Calculations on V adatom on freestanding h-BN (monolayer) with a Stone-Wales bond-rotation defect (adsorption site on approach from below) with r2SCAN+rVV10 (remark: this method missed its lab check; the atom heals the defect) yield a height above the mid-plane of the sheet of -2.28 angstrom.
Calculations on Hf adatom on freestanding h-BN (monolayer) with a Stone-Wales bond-rotation defect (at its adsorption site for approach from above) with r2SCAN+rVV10 (remark: this method missed its lab check; the atom heals the defect) yield a height above the mid-plane of the sheet of 0.93 angstrom.
Calculations on one fluorine atom on free-standing monolayer hexagonal BN with a Stone–Wales defect (incident from the upper side and resting where it lands, relaxed defect with inequivalent faces) with r2SCAN+rVV10 (remark: the atom heals the defect) yield a height above the sheet's mid-plane of 1.99 angstrom, a net Bader charge of fluorine of -0.85 e, an on-site magnetic moment of F within the PAW radius of 0.06 μB, a distance from the guest F to the nearest B atom in the sheet of 1.37 angstrom, a maximum atomic displacement in the sheet of 1.63 angstrom and a total spin moment M_s of 1 μB.
With r2SCAN+rVV10, we obtain for one Ne atom on free-standing monolayer 1H-MoS2 with a vacancy of one Mo and three of its S neighbours (cut from the upper face) (in its physisorption well on the way out below) (remark: the defect has reconstructed, with an atom moved to another site) a height above the sheet's mid-plane of -3.36 angstrom, a lateral distance from the defect center of 1.76 angstrom, a net Bader charge of neon of -0.02 e, a distance from the guest Ne to the nearest Mo atom in the sheet of 3.76 angstrom, a distance from the guest Ne to the nearest S atom in the sheet of 3.54 angstrom and a maximum atomic displacement in the sheet of 0.01 angstrom.
With r2SCAN+rVV10, we obtain for one B atom on free-standing monolayer h-BN with a 21.8° tilt boundary of pentagons and heptagons, with B-B bonds (defect relaxes to a structure with nonequivalent sides, one referred to as upper, at the TS for threading through) (remark: bonds of the sheet break open; the top is no saddle, but the path's highest minimum; changing places with one of the sheet's atoms may be far easier) a height above the sheet's mid-plane of -0.90 angstrom, a net Bader charge of boron of 0.59 e, an on-site magnetic moment of B within the PAW radius of 0.34 μB, a distance from the guest B to the nearest N atom in the sheet of 1.40 angstrom, a shortest distance from the guest B to the sheet's B of 1.61 Å and a maximum atomic displacement in the sheet of 0.82 angstrom.
With r2SCAN+rVV10, we obtain for one scandium atom on free-standing monolayer 1H-WSe2 with oxygen in place of one selenium of the upper face (at its adsorption site for approach from above) (remark: this method missed its lab check) a height above the mid-plane of the sheet of 2.31 angstrom.
With r2SCAN+rVV10, we obtain for single Sr atom on suspended single-layer 1T-TiS2 with one V_S in the top face (at its adsorption site for approach from above) (remark: this method missed its lab check) a height above the mid-plane of the sheet of 2.27 angstrom.
Calculations on single Zr atom on suspended single-layer 1T-TiS2 with one V_S in the top face (adsorption site on approach from below) with r2SCAN+rVV10 (remark: this method missed its lab check; the atom pulls one of the sheet's from its place) yield a height above the mid-plane of the sheet of -2.48 angstrom.